At the LAK on r²SCAN geometries level, 4H-SiC:In (P63mc, [In] = 1.3×10²¹ cm⁻³, 2.78% of C sites) (uncharged dopants in a regular array, each on a hexagonal site next to 4 silicon atoms, r2SCAN lattice as before doping, 3m symmetry at the dopant, SOC ignored) (remark: not checked against measurements; another form is close in energy, and other methods may prefer it) shows a calculated mean energy of the majority-spin In p level in the gap (above the valence band edge) of 1.45 eV, a calculated bottom of the majority-spin In p level in the gap (above the valence band edge) of 0.91 eV, a calculated top of the majority-spin In p level in the gap (above the valence band edge) of 2.07 eV, a majority-spin In p gap-state occupancy of 100 % and a share on In of the majority-spin In p level in the gap of 32 %.
According to TASK on r²SCAN geometries, the 3C polytype of SiC (F-43m) with indium substituting for 3.7% of the carbon at a dopant density of 1.8×10²¹ cm⁻³ (periodically repeated neutral dopants, lattice constants fixed at the undoped r2SCAN values, no SOC) (remark: not checked against measurements) has a calculated mean energy of the majority-spin In p level in the gap (above the valence band edge) of 1.76 eV, a calculated bottom of the majority-spin In p level in the gap (above the valence band edge) of 0.84 eV, a calculated top of the majority-spin In p level in the gap (above the valence band edge) of 2.41 eV, a majority-spin In p gap-state occupancy of 94 % and a share on In of the majority-spin In p level in the gap of 32 %.